DFT results

Formula; System; Functional; Remark; ¹⁷O quadrupolar coupling constant C_Q [MHz]
amorphous InGaZnO4 (cooled at 270 K/ps); "O atom (bonded to 1 Ga and 3 Zn; 3.90 Å from the defect) at an O vacancy holding two H (charge 0; as two H on metals; the missing O was bonded to 2 In and 2 Ga; nearest metals Ga at 1.8 Å, In at 2.1 Å, Ga at 2.4 Å, In at 2.5 Å and In at 3.6 Å)"; LAK on r2SCAN geometries; "such values missed their lab check; a learned potential made the glass"; 2.40